Calculated properties

crystal & case & functional & remark & classical activation energy for electron capture at charge 0, from the CC diagram [eV] & Marcus activation energy for electron capture by the defect in charge state 0 [eV] \\
\hline
monoclinic hafnium dioxide & tantalum substituting for hafnium paired with barium substituting for hafnium, total spin moment of 1 μB in the 0 charge state and 0 μB in the -1 charge state, with a metastable structure in the -1 charge state & DD-r²SCAN & one charge is never the lowest (negative U); such barriers missed their lab check, and real ones can be far lower & 1.26 & 1.69 \\